compound & space group & system & functional & remark & conduction band minimum below the vacuum level [eV] \\
\hline
In₂TeSe & Cm & 2D sheet, 1 layer & DFT-LDA & doubtful & 3.94 \\
CdHgOSe & Pca2₁ & (100) surface, 13.4 Å film & r2SCAN+rVV10 & - & 5.12 \\
Tl2TiCl2Br4 & C2/m & (001) surface, 11.7 Å film & r2SCAN+rVV10+SOC & - & 5.02 \\
Ga₂GeTe & I-42d & (110) surface, 12.6 Å film & HISS & - & 3.83 \\
MgWO4 & C2/c & sheet, 2 layers & HSE06+D3 & - & 3.92 \\
KSr₂RuO₅ & Immm & (100) surface, 7.7 Å film & DFT (PBEsol) & not the ground state & 2.67 \\
Ba2AuN & R3m & (11-20) surface, 7.9 Å film & PBEsol+D3(BJ) & - & 1.29 \\
RbMgAgTe₂ & - & (100) thin film, about 9 Å thick & r2SCAN meta-GGA & - & 2.46 \\
Pb₄CdTe₅ & C2/m & (100) surface, 11.6 Å film & HSE06 hybrid DFT & - & 3.91 \\
RbCaCl₃ & P4/mbm & (101) surface, 6.5 Å film & DFT-LDA & - & 1.75 \\
MgCN₂ & R-3m & (11-20) surface, 6.5 Å film & SCAN & - & 1.65 \\
Ga2BN2P & Imm2 & (100) surface, 8.0 Å film & HISS & - & 3.43 \\
Cs₂BaCd₂O₄ & C2/m & (010) surface, 4.0 Å film & HSE06 hybrid DFT & - & 1.07 \\
Cs₂PoI₆ & Fm-3m & (111) surface, 6.8 Å film & LAK & - & 3.72 \\
ZrSnS₄ & Pmn2₁ & 2D sheet, 1 layer & r2SCAN+rVV10 & - & 6.27 \\
In₃Ga₂P₂As₃ & Cm & (010) surface, 4.1 Å film & r2SCAN meta-GGA & - & 3.51 \\
RbKSb₂S₄ & C2 & (100) surface, 7.6 Å film & HSE06 hybrid DFT & - & 2.02 \\
Sr₂HfBiO₆ & P2₁/c & (010) surface, 11.9 Å film & WC & - & 3.77 \\
W₂MoVO₈ & Cmm2 & (010) surface, 6.8 Å film & r2SCAN meta-GGA & - & 5.52 \\
BeZnS₂ & Pmn2₁ & (010) surface, 21.7 Å film & HSE06 hybrid DFT & - & 2.73 \\
InAl₄P₂As₃ & Imm2 & (100) surface, 4.0 Å film & HSE06 hybrid DFT & - & 3.30 \\
Ca2RhF8 & C2/m & (001) surface, 8.5 Å film & r2SCAN meta-GGA & - & 6.05 \\
MgCd₂O₃ & Cc & (010) surface, 5.2 Å film & DFT-LDA & - & 4.53 \\
B₂CS & I-42d & (110) surface, 5.8 Å film & MVS & - & 4.04 \\